First-principles data

| formula | symmetry | case | theory | remark | result |
|---|---|---|---|---|---|
| indium(I) iodide | - | ultrathin sheet, in-plane uniaxial ε = +1%, ⊥ shortest lattice translation | DFT-PBE | - | E(ε) − E(0) 0.077 meV per atom; uniaxial membrane stress (negative in compression) 0.077 N/m |
| ordered Sn0.5Ge0.5 | R3m | biaxially strained by +1.6% in the (0001) plane, cell otherwise fixed | GFN1-xTB (tight binding) | - | E(ε) − E(0) 6.055 meV per atom; mean biaxial stress (tension positive) 1.996 GPa |
| tellurium-I | - | [1-100]–[0001] shear strain: +3% | optB88-vdW | - | E(ε) − E(0) 3.924 meV per atom; shear stress σs 1.160 GPa |
| Ta2O5 | Pmmn | +3% uniaxial strain along [001], other dimensions held | PET-OMAD-S (machine-learned potential) | doubtful | E(ε) − E(0) 12.97 meV per atom; σ_uniaxial (tensile > 0) 8.553 GPa |
| Fe2PtNi9 | Cmmm | -1.6% uniaxial strain along [100] | PET-OMat-S (machine-learned potential) | - | E(ε) − E(0) 2.382 meV per atom; σ_uniaxial (tensile > 0) -4.309 GPa |
| 1T-TiS2 | P-3m1 | +2% biaxial strain in the (0001) plane, other dimensions held | GFN1-xTB (tight binding) | doubtful: it relaxed to a cell whose proportions differ from the given one's by over 8% | E(ε) − E(0) 5.885 meV per atom; mean biaxial stress (tension positive) 2.586 GPa |
| VTaO4 | Cmmm | biaxial ε∥ = +1%, (100) plane | PET-OMat-S (machine-learned potential) | - | E(ε) − E(0) 3.469 meV per atom; mean biaxial stress (tension positive) 4.667 GPa |
| CdBrI | - | ultrathin sheet, +1.6% in-plane biaxial strain | DFT-PBE | - | E(ε) − E(0) 2.619 meV per atom; mean normal membrane stress (tension positive) 0.507 N/m |
| ordered Cd0.8Hg0.2Se | I-4m2 | biaxial ε∥ = +2%, (100) plane | Stillinger-Weber (force field) | - | E(ε) − E(0) 7.036 meV per atom; mean biaxial stress (tension positive) 1.994 GPa |
| wurtzite beryllium selenide | - | biaxial ε∥ = +3%, (0001) plane | DFT-PBEsol | - | E(ε) − E(0) 16.71 meV per atom; mean biaxial stress (tension positive) 5.070 GPa |
| ordered Si0.25Ge0.75 | P-4m2 | biaxial ε∥ = -1%, (001) plane | DFT-PBE | doubtful: it includes the strain energy of another functional's geometry | E(ε) − E(0) 9.754 meV per atom |
| tetragonal PTO | P4mm | ε_[110] = +1.5%, uniaxial | DFT-PBE | - | E(ε) − E(0) 1.587 meV per atom; σ_uniaxial (tensile > 0) 2.431 GPa |
| ordered ZnS0.5Te0.5 | P3m1 | biaxial ε∥ = -1.5%, (11-20) plane | DFT (LDA) | - | E(ε) − E(0) 3.948 meV per atom; mean biaxial stress (tension positive) -1.832 GPa |
| AgCuGa2Se4 | I-4 | ε_[110] = -1.5%, uniaxial | DFT-PBEsol | - | E(ε) − E(0) 1.126 meV per atom; σ_uniaxial (tensile > 0) -1.043 GPa |
| cubic Cs3Sb | Fm-3m | +1.2% uniaxial strain along [110] | PET-OMAD-S (machine-learned potential) | - | E(ε) − E(0) -1.040 meV per atom; σ_uniaxial (tensile > 0) -0.108 GPa |
| GeSi2 | P-3m1 | biaxial ε∥ = +3.6%, (0001) plane | GFN1-xTB (tight binding) | - | E(ε) − E(0) 27.46 meV per atom; mean biaxial stress (tension positive) 4.951 GPa |
| MgZn2S2Se | P3m1 | -1.5% biaxial strain in the (0001) plane | LAK | - | E(ε) − E(0) 4.518 meV per atom; mean biaxial stress (tension positive) -2.046 GPa |
| ordered Hf0.25Zr0.25Ti0.5Si2 | Cm | biaxial ε∥ = +0.8%, (001) plane | PET-OMAD-S (machine-learned potential) | - | E(ε) − E(0) 1.677 meV per atom; mean biaxial stress (tension positive) 2.244 GPa |
| Co2Pt3Ni | C2/m | biaxially strained by -1.5% in the (001) plane, cell otherwise fixed | PET-OMat-S (machine-learned potential) | - | E(ε) − E(0) 8.479 meV per atom; mean biaxial stress (tension positive) -6.727 GPa |
| gallium | Cmce | biaxially strained by +1% in the (100) plane, cell otherwise fixed | DFT-PBEsol | doubtful: the k-mesh, or the interpolation on it, may be too coarse | E(ε) − E(0) 1.697 meV per atom; mean biaxial stress (tension positive) 1.362 GPa |
| Pb5SnSe6 | P2/m | biaxially strained by +1.6% in the (010) plane, cell otherwise fixed | GFN1-xTB (tight binding) | - | E(ε) − E(0) 8.991 meV per atom; mean biaxial stress (tension positive) 3.439 GPa |
| ordered HfSSe0.5Te0.5 | - | ultrathin sheet, -1.2% in-plane biaxial strain | SevenNet-l3i5 (machine-learned potential) | - | E(ε) − E(0) 2.644 meV per atom; mean normal membrane stress (tension positive) -0.880 N/m |
| ordered Cd0.5Zn0.5O | Pmc21 | ε_[100] = +0.5%, uniaxial | DFT-PBE | - | E(ε) − E(0) 0.077 meV per atom; σ_uniaxial (tensile > 0) 0.412 GPa |
| Pt2Ni2GeSi3 | Pm | +0.8% biaxial strain in the (100) plane | PET-OMat-S (machine-learned potential) | - | E(ε) − E(0) 0.957 meV per atom; mean biaxial stress (tension positive) 1.295 GPa |